Computed values

DFT (PBEsol) predicts that the (001) facet of monoclinic Cr2NiS4 (space group No. 12) (d_slab = 10.3 Å) has a net magnetization of 0.5 μ_B/atom.